Simulation summary

formula	symmetry	system	theory	energy barrier for 3D migration [eV]
MoRu7	P-6m2	Ru migration by the vacancy mechanism, path: the easiest that leads in all three directions	r2SCAN on a learned potential's paths	2.16
tetragonal Y3C4	#128	yttrium vacancy (V_{Y}) diffusion, path: the easiest that leads in all three directions	r2SCAN on a learned potential's paths	1.73
Ti6O	P-31c	O migration by the vacancy mechanism, path: the easiest that leads in all three directions	r2SCAN on a learned potential's paths	2.62
hexagonal SnCu3	#194	interstitial copper (Cu_{i}) diffusion, path: the easiest that leads in all three directions	r2SCAN on a learned potential's paths	0.34
tetragonal VTiN2	#123	nitrogen vacancy (v_{N}) diffusion, path: the easiest that leads in all three directions	r2SCAN on a learned potential's paths	3.42
orthorhombic ZnBi2O5	#61	zinc vacancy (V_{Zn}) diffusion, ion charge: 2, path: the easiest that leads in all three directions	r2SCAN on a learned potential's paths	4.69
tetragonal Ga2Ca3O6	#139	calcium vacancy (V_{Ca}) diffusion, ion charge: 2, path: the easiest that leads in all three directions	r2SCAN on a learned potential's paths	3.09
orthorhombic YF3	Pnma	F migration by the vacancy mechanism, charge: -1, path: the easiest that leads in all three directions	r2SCAN on a learned potential's paths	0.24
orthorhombic Ga3Sr2Si	#69	interstitial gallium (Ga_{i}) diffusion, path: the easiest that leads in all three directions	r2SCAN on a learned potential's paths	1.04
orthorhombic Y3SbO7	#63	yttrium vacancy (V_{Y}) diffusion, ion charge: 3, path: the easiest that leads in all three directions	r2SCAN on a learned potential's paths	2.98
V2O3	C2/c	O migration by the vacancy mechanism, charge: -2, path: the easiest that leads in all three directions	r2SCAN+U on a learned potential's paths	1.17
tetragonal Ga4Ti2Y	#139	interstitial gallium (Ga_{i}) diffusion, path: the easiest that leads in all three directions	r2SCAN on a learned potential's paths	0.20
monoclinic HfSc5N5	#12	nitrogen vacancy (V_{N}) diffusion, path: the easiest that leads in all three directions	r2SCAN on a learned potential's paths	4.39
orthorhombic AuK2Sb	#63	potassium vacancy (V_{K}) diffusion, ion charge: 1, path: the easiest that leads in all three directions	r2SCAN+rVV10 on a learned potential's paths	0.24
tetragonal ordered MgTe0.2Se0.8	#119	magnesium vacancy (V_{Mg}) diffusion, ion charge: 2, path: the easiest that leads in all three directions	r2SCAN+rVV10 on a learned potential's paths	0.86
rhombohedral Zr3O	#167	interstitial oxygen (O_{i}) diffusion, path: the easiest that leads in all three directions	r2SCAN on a learned potential's paths	2.13
tetragonal ordered CuIn0.5Ga0.5S2	#82	interstitial copper (Cu_{i}) diffusion, ion charge: 1, path: the easiest that leads in all three directions	r2SCAN on a learned potential's paths	0.24
rhombohedral IrCa4O6	#167	oxygen vacancy (V_{O}) diffusion, path: the easiest that leads in all three directions	r2SCAN on a learned potential's paths	1.20
EuHg3	P63/mmc	Hg migration by the vacancy mechanism, path: the easiest that leads in all three directions	r2SCAN on a learned potential's paths	0.36
tetragonal Mn2B	I4/mcm	Mn migration by the vacancy mechanism, path: the easiest that leads in all three directions	r2SCAN on a learned potential's paths	2.19
AlSb	F-43m	Sb migration by the interstitial mechanism, path: the easiest that leads in all three directions	r2SCAN+rVV10 on a learned potential's paths	0.71
weberite-type TaLa3O7	#63	lanthanum vacancy (V_{La}) diffusion, ion charge: 3, path: the easiest that leads in all three directions	r2SCAN on a learned potential's paths	2.40
infinite-layer CuCaO2	-	calcium vacancy (V_{Ca}) diffusion, ion charge: 2, path: the easiest that leads in all three directions	r2SCAN on a learned potential's paths	3.13
CrB-type MnB	-	boron vacancy (V_{B}) diffusion, path: the easiest that leads in all three directions	r2SCAN on a learned potential's paths	3.89
hexagonal Bi3La5	#193	lanthanum vacancy (V_{La}) diffusion, path: the easiest that leads in all three directions	r2SCAN+rVV10 on a learned potential's paths	2.06
clinopyroxene ZnSiO3	#15	zinc vacancy (V_{Zn}) diffusion, ion charge: 2, path: the easiest that leads in all three directions	r2SCAN on a learned potential's paths	2.33
hexagonal In3Sr	#194	indium vacancy (V_{In}) diffusion, path: the easiest that leads in all three directions	r2SCAN on a learned potential's paths	1.08
orthorhombic perovskite InBiO3	#33	oxygen vacancy (V_{O}) diffusion, ion charge: -2, path: the easiest that leads in all three directions	r2SCAN on a learned potential's paths	0.60
tetragonal TiBaO3	-	oxygen vacancy (V_{O}) diffusion, ion charge: -2, path: the easiest that leads in all three directions	r2SCAN on a learned potential's paths	0.74
tetragonal zircon VBiO4	#141	interstitial oxygen (O_{i}) diffusion, path: the easiest that leads in all three directions	r2SCAN on a learned potential's paths	1.17
orthorhombic Ag2K2GeS4	#70	silver vacancy (V_{Ag}) diffusion, ion charge: 1, path: the easiest that leads in all three directions	r2SCAN on a learned potential's paths	0.90
orthorhombic Sn2Sr5As6	#55	interstitial strontium (Sr_{i}) diffusion, ion charge: 2, path: the easiest that leads in all three directions	r2SCAN+rVV10 on a learned potential's paths	2.35